Simulation summary

## clean Mo(110) surface, reacted WOCl4 (split into Cl3OW (on Mo) and Cl (on Mo)), adsorbed at a surface density of 0.89 × 10¹⁴ per cm²
r²SCAN on r²SCAN+rVV10 geometries results
remark: other products may be lower
Φ (with adsorbate): 4.73 eV

## protonolysis reaction IrF₆ + (CH₃)₂NNH₂ → Ir(CH₃N(CH₃)NH)F₅ + HF in the gas phase
PW6B95-D3(BJ)//ωB97X-D3(BJ) results
remark: the same calculation in ωB97M-V missed its lab check on activation energies; strong spin-orbit coupling is left out
activation enthalpy at 298 K relative to the separated reactants on the doublet surface: -7.1 kJ/mol

## amorphous form of In<sub>2</sub>O<sub>3</sub>, O atom (bonded to 3 In; 2.92 Å from the defect) at an O vacancy (charge 0; the missing O was bonded to 4 In; nearest metals In at 1.7 Å, In at 2.0 Å, In at 2.3 Å, In at 2.7 Å and In at 3.4 Å)
r2SCAN results
remark: not checked against measurements; a learned potential made the glass; with the core hole its sign may differ
initial-state contribution to the O 1s binding energy shift from the average over O atoms in the defect-free film: -0.27 eV
O 1s binding energy shift in the initial-state approximation, relative to the same atom without the defect: 0.17 eV

## the reaction Ir(cod)(Cp)* + O* → Ir(cyclo[CCHCHCHCH])(cod)* + OH* on Ir(111) precovered with 7.4 O per nm², 1.61 nm² cell, cod: 1,5-cyclooctadiene
optB88-vdW//rev-vdW-DF2 results
remark: the same calculation in rev-vdW-DF2 missed its lab check on clean surfaces' barriers; a lower path, on which other bonds change too, may exist; the clean surface's cell may differ in width; the clean surface's value is doubtful
difference in gas-referenced transition-state energy between the covered and clean surfaces (covered − clean): 0.40 eV